DFT results

At the r2SCAN meta-GGA level, KNaTiF6 [P312] shows a nearest-neighbour Ti–F distance of 1.88 Å, a nearest-neighbour Na–F distance of 2.27 Å and a nearest-neighbour K–F distance of 2.67 Å.
At the r2SCAN+rVV10 level, orthorhombic La₃RhSb [Pnma] shows a computed band gap with SOC of 0.00 eV.
At the r2SCAN shifted to the HSE06 gap level, orthorhombic RbInMo₂O₈ [Pnma] shows a long-wavelength limit of the optical refractive index n∞ of 1.88, an ε∞ of 3.54, a refractive index at 589 nm of 1.92, a long-wavelength birefringence of 0.037, a 589 nm birefringence of 0.040 and a νd of 31.
At the r2SCAN meta-GGA level, SrCuIn [C2/m] shows a ⟨q_Bader⟩(Sr) of 1.32 e, a ⟨q_Bader⟩(Cu) of -0.68 e and a ⟨q_Bader⟩(In) of -0.65 e.